formula	space group	functional	remark	net magnetization [μB per atom]
Co8OsO4(SO4)7	Pm	r2SCAN+U	the magnetic order is undecided	0.21
I1 O5 V1	P2_1	r2SCAN+D4	-	0.00
Cs1 F4 Sc1	P-62m	r2SCAN meta-GGA	-	0.00
Pd2Hg2Al	I4/mmm	r2SCAN meta-GGA	-	0.00
Cu1 Si1 Sr1	P6_3/mmc	r2SCAN+rVV10	-	0.00
Mg6 O8 Ti1	Fm-3m	r2SCAN meta-GGA	-	0.00
La5 Tl2	C2/c	r2SCAN meta-GGA	-	0.00
Pd1 Sn1 Ti2	Fm-3m	DFT (PBEsol)	-	0.00
ordered GeSe1.5S0.5	I2_12_12_1	r2SCAN+rVV10	-	0.00
Mn1 Te2 Zn1	R3m	HSE06+D3	-	0.00
Gd1 Li1 Mg10 Se12	P3m1	r2SCAN meta-GGA	the magnetic order is undecided	0.12
Cs2 N1 O3 Sc1 Ti1	P2_1/m	r2SCAN+rVV10	-	0.00
Mo6 S2 Se6 Th1	R-3	r2SCAN+rVV10	-	0.00
Al1 Cu2 Mo4 O16 Tl3	I-42d	r2SCAN+U	-	0.00
AlBO3	C2/c	r2SCAN meta-GGA	-	0.00
Ge2 Ir3	Cmcm	r2SCAN meta-GGA	-	0.00
Al2 Fe3 Nb3	R-3m	r2SCAN meta-GGA	-	0.00
Cs1 S6 Sc3 Zr1	P2_1/m	r2SCAN meta-GGA	-	0.00
Mn3 O16 Ti3 Zn4	R32	HSE06 hybrid DFT	-	0.00
Ba7 Bi3 K1 Se3	R3	r2SCANh	-	0.00
Cs1 Hf3 N6 Y2	P-3m1	r2SCAN meta-GGA	-	0.00
Zn5Al9	R-3m	r2SCAN meta-GGA	-	0.00
Mn2 V3	R-3m	r2SCAN meta-GGA	-	0.00
Ta3Co2Si	Fd-3m	r2SCAN meta-GGA	-	0.34